Simulation summary

Crystal & Space group & Functional & Remark & Enthalpy of mixing ΔH_mix from the Pnma end members CsKS and TlKS [meV/atom] \\
\hline
CsTl3K4S4 & Pm & r²SCAN & doubtful: the cell and its end members may not have kept one structure & 19.53 \\